Compound & Space group & Method & Result \\
\hline
NaCaLaCl6 & P3 & DFT-PBEsol & elastic stiffness coefficient c$_{33}$ 61.31 GPa; elastic stiffness coefficient c$_{44}$ 24.55 GPa; Poisson's ratio (Hill) 0.303; longitudinal wave velocity of the polycrystalline aggregate 4.500 km/s; transverse elastic wave velocity in the polycrystal 2.390 km/s; elastic Debye temperature θ$_{D}$ 280.0 K \\
Sc$_{4}$InSnC$_{2}$ & P-6m2, No. 187 & DFT-PBEsol & elastic stiffness coefficient c$_{33}$ 184.5 GPa; elastic stiffness coefficient c$_{44}$ 52.69 GPa; Poisson's ratio (Hill) 0.236; longitudinal wave velocity of the polycrystalline aggregate 5.901 km/s; transverse elastic wave velocity in the polycrystal 3.470 km/s; elastic Debye temperature θ$_{D}$ 437.7 K \\
CaY$_{2}$Pt$_{3}$ & P4/mmm, No. 123 & DFT-PBEsol & elastic stiffness coefficient c$_{33}$ 139.2 GPa; elastic stiffness coefficient c$_{44}$ 39.60 GPa; polarization-averaged intraband plasma energy 6.164 eV; ab-plane unscreened plasma frequency 6.205 eV; Drude plasma energy ħω_p along the c axis 6.082 eV; direction-averaged resistivity scaling figure of merit (ρ$_{0λ}$) 10.74 10⁻¹⁶ Ω m² \\
LiCd$_{2}$InTe$_{4}$ & I-42m, No. 121 & optB88-vdW & elastic stiffness coefficient c$_{33}$ 42.45 GPa; elastic stiffness coefficient c$_{44}$ 17.55 GPa; Poisson's ratio (Hill) 0.325; longitudinal wave velocity of the polycrystalline aggregate 3.062 km/s; transverse elastic wave velocity in the polycrystal 1.559 km/s; elastic Debye temperature θ$_{D}$ 158.9 K \\